MoO6Sr2Ta (Fm-3m, cubic) | r2SCAN+U (remark: has imaginary modes; without LO-TO splitting) | ω_max(Γ): 866 cm⁻¹
rhombohedral Fe2O12S3 | r2SCAN+U | r.m.s. amplitude of thermal vibration of Fe along the c-axis at T = 298 K: 0.079 Å | root mean square atomic displacement (Fe, ⊥ c, 298 K): 0.078 Å | r.m.s. amplitude of thermal vibration of S along the c-axis at T = 298 K: 0.081 Å | root mean square atomic displacement (S, ⊥ c, 298 K): 0.076 Å | r.m.s. amplitude of thermal vibration of O along the c-axis at T = 298 K: 0.120 Å | root mean square atomic displacement (O, ⊥ c, 298 K): 0.111 Å
CaF5Fe (P21/c, monoclinic) | r2SCAN+U | average on-site IFC (Ca): 138 N/m | average on-site IFC (Fe): 354 N/m | average on-site IFC (F): 115 N/m
BaGeO6Te (P-6c2, hexagonal) | r2SCAN | per-axis rms displacement of Ba atoms from equilibrium at 298 K: 0.085 Å | per-axis rms displacement of Ge atoms from equilibrium at 298 K: 0.070 Å | per-axis rms displacement of Te atoms from equilibrium at 298 K: 0.066 Å | per-axis rms displacement of O atoms from equilibrium at 298 K: 0.088 Å
InBi (P4/nmm), holes | HSE06+SOC | thermoelectric power at 900 K and a carrier density of 1e+18 cm⁻³: 43 μV K⁻¹ | thermoelectric power at 900 K and a carrier density of 1e+19 cm⁻³: 44 μV K⁻¹ | thermoelectric power at 900 K and a carrier density of 1e+20 cm⁻³: 51 μV K⁻¹ | thermoelectric power at 900 K and a carrier density of 1e+21 cm⁻³: 59 μV K⁻¹
Se3SrZr (Pnma, orthorhombic) | r2SCAN+rVV10 | formation energy per atom: -1.9 eV atom⁻¹
As6O24SrZr4 (R-3, rhombohedral), p-type conduction | r2SCAN+SOC (remark: The holes are so heavy that they may hop rather than move in bands, which the calculation assumes) | thermoelectric power at 900 K and a carrier density of 1e+18 cm⁻³: 861 μV K⁻¹ | thermoelectric power at 900 K and a carrier density of 1e+19 cm⁻³: 663 μV K⁻¹ | thermoelectric power at 900 K and a carrier density of 1e+20 cm⁻³: 464 μV K⁻¹ | thermoelectric power at 900 K and a carrier density of 1e+21 cm⁻³: 267 μV K⁻¹
tarbuttite (HO5PZn2), p-type conduction | r2SCAN+SOC | thermoelectric power at 900 K and a carrier density of 1e+18 cm⁻³: 816 μV K⁻¹ | thermoelectric power at 900 K and a carrier density of 1e+19 cm⁻³: 618 μV K⁻¹ | thermoelectric power at 900 K and a carrier density of 1e+20 cm⁻³: 420 μV K⁻¹ | thermoelectric power at 900 K and a carrier density of 1e+21 cm⁻³: 220 μV K⁻¹
AsSSe (P21, monoclinic) | r2SCAN+rVV10 and r2SCAN | C44: 7.6 GPa | C55: 2.4 GPa | C66: 4.9 GPa | C15: 2.3 GPa | C25: 0.2 GPa | C35: 0.8 GPa
As4Si3 (P-43m, cubic), negative charge carriers (e⁻) | HSE06+SOC | thermoelectric power at 900 K and a carrier density of 1e+18 cm⁻³: -374 μV K⁻¹ | thermoelectric power at 900 K and a carrier density of 1e+19 cm⁻³: -404 μV K⁻¹ | thermoelectric power at 900 K and a carrier density of 1e+20 cm⁻³: -219 μV K⁻¹ | thermoelectric power at 900 K and a carrier density of 1e+21 cm⁻³: -83 μV K⁻¹
CuKO2 (Cmcm, orthorhombic), at a temperature of 600 K | r2SCAN | median speed of the phonons responsible for heat conduction along the hardest heat-flow direction: 1.4 km/s | median heat-carrier lifetime in the least thermally conductive direction: 4.2 ps
Ca2NiO6Te (P21/c, monoclinic) | r2SCAN+U | F_vib(50 K): 66 meV per atom | F_vib(100 K): 64 meV per atom | F_vib(200 K): 56 meV per atom | F_vib(298 K): 40 meV per atom | F_vib(600 K): -44 meV per atom | F_vib(1000 K): -211 meV per atom
CaO7Si2V (C2, monoclinic) | r2SCAN+U and HSE06 (remark: signs depend on the cell's orientation) | piezoelectric coefficient d14: 8.4 pC/N | piezoelectric coefficient d16: 2.7 pC/N | piezoelectric coefficient d21: 0.6 pC/N | piezoelectric coefficient d22: -0.8 pC/N | piezoelectric coefficient d23: -1.9 pC/N | piezoelectric coefficient d25: 2.4 pC/N
Li6MoN4 (P42/nmc, tetragonal), at a temperature of 300 K | r2SCAN | median free path ℓ of the phonons that carry heat: 42 nm | median velocity of the phonons responsible for heat conduction: 4.7 km/s | τ_median of heat-conducting phonons: 8.6 ps
S2Sc2Te (Immm, orthorhombic) | r2SCAN+rVV10 | Sc-projected mean phonon frequency: 201 cm⁻¹ | Te-projected mean phonon frequency: 92 cm⁻¹ | S-projected mean phonon frequency: 243 cm⁻¹
AgCoF6Ir (P-31c, trigonal), at a temperature of 300 K | r2SCAN+U | frequency at 50% cumulative lattice thermal conductivity: 40 cm⁻¹ | frequency at 90% cumulative lattice thermal conductivity: 136 cm⁻¹
Ga2SSe2 (Cc, monoclinic), p-type conduction | HSE06+SOC | maximum S²σ/τ at room temperature: 5.7 ×10¹⁰ W/(m K² s) | maximum S²σ/τ at 600 K: 17 ×10¹⁰ W/(m K² s) | maximum S²σ/τ at 900 K: 26 ×10¹⁰ W/(m K² s)
GeLiPr (P-62m, hexagonal), negative charge carriers (e⁻) | r2SCAN+SOC (remark: The undoped crystal's own electrons and holes change the coefficient by 10 μV/K or more up to 10¹⁹ per cm³ at 300 K, up to 10²⁰ at 600 K and up to 10²⁰ at 900 K, and the second set's often at heavier doping and lower temperature too. Those values hang on the overlap, and on giving electrons and holes the same relaxation time. r2SCAN can close a real gap. In the DFT code and without spin-orbit coupling, HSE06 gives these bands no gap) | thermoelectric power at room temperature and a carrier density of 1e+18 cm⁻³: -50 μV K⁻¹ | thermoelectric power at room temperature and a carrier density of 1e+19 cm⁻³: -79 μV K⁻¹ | thermoelectric power at room temperature and a carrier density of 1e+20 cm⁻³: -51 μV K⁻¹ | thermoelectric power at room temperature and a carrier density of 1e+21 cm⁻³: -10 μV K⁻¹
Bi5Ir2O12 (C2/m, monoclinic) | r2SCAN (remark: has imaginary modes) | frequency of the most unstable phonon mode: -73 cm⁻¹
Cu2F8Sr (I422, tetragonal), negative charge carriers (e⁻) | r2SCAN+SOC (remark: The electrons are so heavy that they may hop rather than move in bands, which the calculation assumes) | thermoelectric power at 600 K and a carrier density of 1e+18 cm⁻³: -816 μV K⁻¹ | thermoelectric power at 600 K and a carrier density of 1e+19 cm⁻³: -618 μV K⁻¹ | thermoelectric power at 600 K and a carrier density of 1e+20 cm⁻³: -419 μV K⁻¹ | thermoelectric power at 600 K and a carrier density of 1e+21 cm⁻³: -221 μV K⁻¹
CdGe2P4Zn (I-4, tetragonal) | r2SCAN | per-axis rms displacement of Cd atoms from equilibrium at 298 K: 0.104 Å | per-axis rms displacement of Zn atoms from equilibrium at 298 K: 0.101 Å | per-axis rms displacement of Ge atoms from equilibrium at 298 K: 0.082 Å | per-axis rms displacement of P atoms from equilibrium at 298 K: 0.085 Å
chalcopyrite As2GeZn, p-type conduction | r2SCAN+SOC (remark: The undoped crystal's own electrons and holes change the coefficient by 10 μV/K or more up to 10¹⁹ per cm³ at 900 K, and the second set's often at heavier doping and lower temperature too. Those values hang on the gap, and on giving electrons and holes the same relaxation time. r2SCAN usually makes a gap too narrow. HSE06 gives these bands a gap of 0.96 eV) | maximum S²σ/τ at room temperature: 8.4 ×10¹⁰ W/(m K² s) | maximum S²σ/τ at 600 K: 30 ×10¹⁰ W/(m K² s) | maximum S²σ/τ at 900 K: 58 ×10¹⁰ W/(m K² s)
zircon-type CaCrO4 | r2SCAN | average on-site IFC (Ca): 115 N/m | average on-site IFC (Cr): 1022 N/m | average on-site IFC (O): 271 N/m
O4SrY2 (Fd-3m, cubic), p-type conduction | HSE06+SOC | maximum S²σ/τ at room temperature: 35 ×10¹⁰ W/(m K² s) | maximum S²σ/τ at 600 K: 52 ×10¹⁰ W/(m K² s) | maximum S²σ/τ at 900 K: 54 ×10¹⁰ W/(m K² s)